Formula	Symmetry	Functional	Reflectance (λ = 450 nm) [%]	Reflectance (λ = 550 nm) [%]	Reflectance (λ = 633 nm) [%]	Reflectance (λ = 650 nm) [%]
SrIrAs	I4$_1$md	r²SCAN	49	49	45	45